DFT results

Q: What does r2SCAN+U give for cubic Ag3Mn4ZrO12 (Im-3)?
A: The zz component of the Zr electric-field-gradient tensor in its principal axis system is 0.00 ×10²¹ V/m², the zz component of the O electric-field-gradient tensor in its principal axis system is -5.74 ×10²¹ V/m², the EFG asymmetry parameter η at the O site is 0.98, the abs(CQ) for O is 3.55 MHz and the highest ν_NQR(O) is 0.943 MHz.

Q: What does r²SCAN give for orthorhombic FrGd2F7 (Cmmm)?
A: The zz component of the Fr electric-field-gradient tensor in its principal axis system is -21.6 ×10²¹ V/m², the EFG asymmetry parameter η at the Fr site is 0.78, the zz component of the Gd electric-field-gradient tensor in its principal axis system is 6.89 ×10²¹ V/m², the EFG asymmetry parameter η at the Gd site is 0.74, the abs(CQ) for Gd is 212 MHz and the highest ν_NQR(Gd) is 115 MHz.

Q: What does r²SCAN give for tetragonal La3Ga2Ge3 (I4cm)?
A: The zz component of the Ga electric-field-gradient tensor in its principal axis system is 3.83 ×10²¹ V/m², the EFG asymmetry parameter η at the Ga site is 0.32, the abs(CQ) for Ga is 15.8 MHz and the highest ν_NQR(Ga) is 8.04 MHz.

Q: What does r²SCAN give for Na2TiSi4O11·2H2O (P4212)?
A: The zz component of the Na electric-field-gradient tensor in its principal axis system is 0.74 ×10²¹ V/m², the EFG asymmetry parameter η at the Na site is 0.11, the abs(CQ) for Na is 1.86 MHz, the highest ν_NQR(Na) is 0.933 MHz, the zz component of the Ti electric-field-gradient tensor in its principal axis system is 2.52 ×10²¹ V/m² and the EFG asymmetry parameter η at the Ti site is 0.00.

Task: estimate the r2SCAN+rVV10 result for orthorhombic CsYbGeTe3 (Cmcm).
Answer: zz component of the Cs electric-field-gradient tensor in its principal axis system -1.86 ×10²¹ V/m², EFG asymmetry parameter η at the Cs site 0.20, abs(CQ) for Cs 0.154 MHz, highest ν_NQR(Cs) 0.033 MHz, zz component of the Ge electric-field-gradient tensor in its principal axis system 4.87 ×10²¹ V/m² and EFG asymmetry parameter η at the Ge site 0.67

Task: estimate the r²SCAN result for trigonal Cr5Se6S2 (P-3m1).
Answer: zz component of the Se electric-field-gradient tensor in its principal axis system 8.86 ×10²¹ V/m², EFG asymmetry parameter η at the Se site 0.31, zz component of the S electric-field-gradient tensor in its principal axis system -1.07 ×10²¹ V/m², EFG asymmetry parameter η at the S site 0.00, abs(CQ) for S 1.79 MHz and highest ν_NQR(S) 0.896 MHz

Task: estimate the r²SCAN result for rhombohedral Ni4CuZn3 (R-3m).
Answer: zz component of the Cu electric-field-gradient tensor in its principal axis system -0.35 ×10²¹ V/m², EFG asymmetry parameter η at the Cu site 0.00, abs(CQ) for Cu 1.88 MHz and highest ν_NQR(Cu) 0.941 MHz

Task: estimate the r²SCAN result for Y2Be2GeO7 (P-421m).
Answer: zz component of the Ge electric-field-gradient tensor in its principal axis system -0.46 ×10²¹ V/m², EFG asymmetry parameter η at the Ge site 0.00, abs(CQ) for Ge 2.19 MHz and highest ν_NQR(Ge) 0.365 MHz

Task: estimate the r2SCAN+rVV10 result for monoclinic La4SbTe2S (P2/m).
Answer: zz component of the Sb electric-field-gradient tensor in its principal axis system 0.88 ×10²¹ V/m², EFG asymmetry parameter η at the Sb site 0.66, abs(CQ) for Sb 11.6 MHz, highest ν_NQR(Sb) 3.25 MHz, zz component of the S electric-field-gradient tensor in its principal axis system -0.60 ×10²¹ V/m² and EFG asymmetry parameter η at the S site 0.15

Q: What does r²SCAN give for tetragonal TiVCo2 (P4/mmm)?
A: The zz component of the Ti electric-field-gradient tensor in its principal axis system is -0.92 ×10²¹ V/m², the EFG asymmetry parameter η at the Ti site is 0.00, the abs(CQ) for Ti is 5.51 MHz, the highest ν_NQR(Ti) is 1.18 MHz, the zz component of the V electric-field-gradient tensor in its principal axis system is 0.26 ×10²¹ V/m² and the EFG asymmetry parameter η at the V site is 0.00.

Q: What does r²SCAN give for cubic Pb2LuAl3O8 (Pn-3m)?
A: The zz component of the Al electric-field-gradient tensor in its principal axis system is -2.05 ×10²¹ V/m², the EFG asymmetry parameter η at the Al site is 0.73, the abs(CQ) for Al is 7.28 MHz and the highest ν_NQR(Al) is 2.01 MHz.

Task: estimate the r2SCAN+rVV10 result for PbIBr2 (C2/m).
Answer: zz component of the Pb electric-field-gradient tensor in its principal axis system -2.13 ×10²¹ V/m², EFG asymmetry parameter η at the Pb site 0.95, zz component of the I electric-field-gradient tensor in its principal axis system 129 ×10²¹ V/m², EFG asymmetry parameter η at the I site 0.16, abs(CQ) for I 2154 MHz and highest ν_NQR(I) 643 MHz